crystal	system	theory	calculated direct band gap [eV]
zinc-blende beryllium polonide(110)	12.3 Å film	TASK	3.045